transition-state theory on r²SCAN+rVV10 (no better than guessing on published processes) gives the initial uptake of tricarbonyl(trimethylenemethane)ruthenium after the inhibitor pentanenitrile (100 Pa; a full layer wherever it stays) on bare Ru(0001) surface relative to amorphous SiO2 with 4.1 OH nm⁻² (under 10 Pa of precursor) (remark: this method missed its lab check on sticking probabilities; first steps on ideal surfaces, not a film's selectivity; one patch of a glass that a learned potential made; the limits are for a further step that takes 1 s or no time; the reference surface relaxed to a lower form; the slab has a lower form; this approach missed its lab check on selectivity; uptake on Ru(0001) is rough) a lower limit of log10 of the uptake rate on Ru(0001) over that on SiO2 (250 °C) of -0.8, a lower limit of log10 of the uptake rate on Ru(0001) over that on SiO2 (350 °C) of -0.8, a upper limit of log10 of the uptake rate on Ru(0001) over that on SiO2 (250 °C) of 2.6 and a upper limit of log10 of the uptake rate on Ru(0001) over that on SiO2 (350 °C) of 4.4.